DFT results

- ordered Sn0.5Ge0.5O2 [#65], sheared by +1.5% between the [100] and [001] axes: MS2 calculated minimum vertical band gap 1.345 eV
- Mg5ZnO6 [#12], sheared by +4.5% between the [001] and [010] axes: DFT-PBE calculated minimum vertical band gap 3.873 eV
- ZrSn2S6, sheet: HSE03 calculated minimum vertical band gap 2.048 eV
- Ga4Al4NP7 [Cm], +2.4% shear strain between [001] and [010]: HSE06@PBE calculated minimum vertical band gap 0.921 eV
- CuIn5S4Se4 [Cmm2]: RPBE calculated minimum vertical band gap 0.338 eV
- ordered Mg0.125Hg0.125Zn0.75S [#156]: DFT (LDA) calculated minimum vertical band gap 0.956 eV
- CsLiPb2Cl6 [P4/mmm]: HSE06@PBE calculated minimum vertical band gap 2.955 eV
- 2H-AgGaO2 [P63/mmc]: PBE0+D4 calculated minimum vertical band gap 4.462 eV [measured: AgGaO2 (β, cristobalite structure, Pna21): band gap = 2.18 eV]
- pyrite-type HAlO2, under uniaxial strain of +2.4% in the [001] direction: DFT-PBEsol calculated minimum vertical band gap 5.196 eV
- HfSiC2 [#186], at a pressure of 2.5 GPa: HSE06@PBE calculated minimum vertical band gap 1.815 eV
- Ba2InSbSe5 [Cmc21], +1.5% uniaxial strain along [001]: DFT-PBEsol calculated minimum vertical band gap 1.222 eV
- PbCd5S3Se3 [#8]: r2SCAN0 calculated minimum vertical band gap 3.079 eV
- Mg2AsCl [#160], under uniaxial strain of +0.75% in the [0001] direction: HSEsol calculated minimum vertical band gap 0.539 eV
- B4N3As [#187], constrained to the B4N3P lattice: DFT (LDA) calculated minimum vertical band gap 0.502 eV
- Pb3Zn3STe5 [#156]: hybrid DFT (HSE06) calculated minimum vertical band gap 1.889 eV
- BAl2N3 [#71]: hybrid DFT (HSE06) calculated minimum vertical band gap 4.804 eV
- ordered Hf0.5Zr0.25Ti0.25O2 [#38]: PBEsol+U calculated minimum vertical band gap 3.122 eV
- Mg4STe3 [P-4m2], -0.75% biaxial strain in the (001) plane: HSE06@PBE calculated minimum vertical band gap 2.821 eV
- ordered Mg0.25Cd0.5Zn0.25S [#156]: HSE06@PBE calculated minimum vertical band gap 2.473 eV
- CdPbSTe [#160]: DFT (LDA) (remark: doubtful: the gap is so narrow that the bands may be crossed or inverted) calculated minimum vertical band gap 0.834 eV
- ZrSn3S8 [#166], under uniaxial strain of -0.8% in the [0001] direction: WC calculated minimum vertical band gap 0.613 eV
- TiSi2O6 [C2]: r2SCANh calculated minimum vertical band gap 5.749 eV
- ordered Mg1.5Cd0.5NI [#35], under uniaxial strain of +2.4% in the [010] direction: HSE06@PBE (remark: doubtful: the step to a band edge, which was taken from another method's bands, may not hold here) calculated minimum vertical band gap 1.652 eV
- ordered Ba0.5Sr0.5F2 [#123]: HSE06@PBE calculated minimum vertical band gap 8.858 eV